Computed values

compound  symmetry  system  theory  remark  result
monoclinic MgZn₃Ga  P2₁/m, #11  -  r2SCAN  -  universal anisotropy 7.6
tetragonal ScPtCuAu  I-4m2, #119  Au-197 Moessbauer spectrometry  r2SCAN  -  quadrupole splitting ΔE_Q of Au 1.21 mm/s; V_zz at the Au nucleus 11.4 ×10²¹ V/m²; Au-site field-gradient asymmetry parameter 0.00
hexagonal antiperovskite Ba₃SbN  -  sulfur substitutional on nitrogen, in the growth that favours it most  r2SCAN+rVV10 with HSE06 band edges  further charges may be stable  formation energy (E_F = E_g/2) 0.43 eV
tetragonal YbPO₄  I4₁/amd, #141  -  r2SCAN  -  magnetization M 0.17 μB per atom
rhombohedral Ba₂BiSbO₆(0001)/orthorhombic Cu₂CdGeS₄(110) interface  -  -  r2SCAN+rVV10 with HSE06 band edges  this method missed its lab check  conduction band step from Cu₂CdGeS₄ to Ba₂BiSbO₆ 0.44 eV
triclinic C₁₈H₁₀FeN₄  P-1, #2  -  r2SCAN+rVV10 shifted to the HSE06 gap  -  direct contribution to the absorption coefficient at 589 nm 15 per μm
cubic ZrCoRhAl  F-43m, #216  -  r2SCAN + SOC  -  Rh orbital magnetic moment (spin quantization axis along c) 0.014 μB
monoclinic CsEu₂F₇  C2/m, #12  -  r2SCAN  -  cohesive energy per atom 4.90 eV atom⁻¹; ρ 5.07 g/cm³
Ca2Mn2Ni15  R-3m  -  r2SCAN + SOC  -  magnetocrystalline anisotropy energy per unit volume 1.90 MJ/m³; magnetocrystalline anisotropy energy 0.17 meV per magnetic atom; magnetocrystalline anisotropy field μ₀H_A 6.0 T; magnetic hardness parameter κ 1.94; theoretical maximum energy product 126 kJ/m³
Ca2AuSn  P4/mmm  -  r2SCAN  -  V_zz at the Au nucleus -2.52 ×10²¹ V/m²; Au-site field-gradient asymmetry parameter 0.00
tetragonal PrSbTe  P4/nmm, #129  -  r2SCAN+rVV10  4f levels left out  density of states at the Fermi level 0.21 per eV per atom; band-structure Sommerfeld coefficient γ_band 1.47 mJ/(mol K²)
CaAu2Zn2Ga2  R-3m  197Au Mössbauer spectrum  r2SCAN  -  quadrupole splitting ΔE_Q of Au 1.14 mm/s; V_zz at the Au nucleus 10.7 ×10²¹ V/m²; Au-site field-gradient asymmetry parameter 0.00
monoclinic AuTeSe₄  C2/m, #12  -  r2SCAN+rVV10  -  V_zz at the Au nucleus 33.7 ×10²¹ V/m²; Au-site field-gradient asymmetry parameter 0.13; Au quadrupolar coupling constant C_Q (absolute value) 445 MHz; highest-frequency Au NQR line 223 MHz
tetragonal ordered WMnFeGa₀.₅Al₀.₅  P-4m2, #115  -  r2SCAN + SOC  -  Mn orbital magnetic moment (spin quantization axis along c) 0.050 μB; manganese orbital moment m_orb for S ∥ a 0.022 μB
orthorhombic Rb₂Au₃Tl  Pmma, #51  holes  r2SCAN + SOC  The undoped crystal's own electrons and holes change the coefficient by 10 μV/K or more up to 10²⁰ per cm³ at 300 K, up to 10²⁰ at 600 K and up to 10²¹ at 900 K, and the second set's often at heavier doping and lower temperature too. Those values, of which some even have their sign reversed, hang on the overlap, and on giving electrons and holes the same relaxation time. r2SCAN can close a real gap. HSE06 gives these bands no gap  S (600 K, doping 1e+18 cm⁻³) -5 μV/K
cubic TbTe(100)/SiO₂(001) (P4₁2₁2) stack  -  -  r2SCAN+rVV10  -  interface dipole potential -1.36 eV